DFT results

formula; space group; functional; n-type doping limit below the conduction-band bottom [eV]; p-type doping limit above the valence-band top [eV]
Ag₂HgSnTe₃S; Cm, monoclinic; the study of doping limits (r2SCAN+rVV10, against HSE06's band edges); 0.06; 0.14
AlSiTe; R3̄m, rhombohedral; the study of doping limits (r2SCAN+rVV10, against HSE06's band edges); 0.38; -0.63
CdIn₃AsTe₄; P1, triclinic; the study of doping limits (r2SCAN+rVV10, against HSE06's band edges); 0.04; 0.64
Sn₂Sb₂Te₅; P3̄m1, trigonal; the study of doping limits (r2SCAN+rVV10, against HSE06's band edges); 0.50; -0.27